r2SCAN+U gives MnO12Sr4Ti3 in Im-3m a net moment of 0.00 μB/atom.

DFT (r2SCAN) gives Co6Cr5Ru in Cmmm a net moment of 1.64 μB/atom.

DFT (r2SCAN) gives EuN2SrZn in I4mm a net moment of 1.40 μB/atom.

DFT (r2SCAN) predicts that MnNiRh2 in P4/mmm has a net moment of 0.00 μB/atom.

DFT (r2SCAN) predicts that IrPd2Pt3 in C2/m has a net moment of 0.00 μB/atom.

r2SCAN+rVV10 gives AgAmRaSe3 in Cmcm a net moment of 1.00 μB/atom.

r2SCAN+U gives BiK3Ni2O6 in C2/m a net moment of 0.00 μB/atom.

DFT (r2SCAN) gives CuSn3Ti12 in Pmmm a net moment of 0.00 μB/atom.